MACE-MPA-0 (machine-learned potential) predicts that Ba₃ZrPb₂O₉ (P4/mmm) has an elastic stiffness c44 of 53.84 GPa, a Voigt-Reuss-Hill Poisson ratio ν_VRH of 0.270, a longitudinal wave speed c_L in a polycrystal of 5.169 km/s, a polycrystalline shear wave velocity of 2.903 km/s and an elastic Debye temperature θ_D of 380.8 K.

GFN1-xTB (tight binding) predicts that Ti4NbN5 (R-3m) (-0.8% uniaxial strain along [0001]) has a V/N of 8.5 Å³/atom.